{"formula": "Ni5GaSe8", "sg": "I-4m2, no. 119", "case": "Ni_i^0, 28-atom supercell, elemental reference states", "xc": "PBEsol", "formation enthalpy [eV]": 0.44}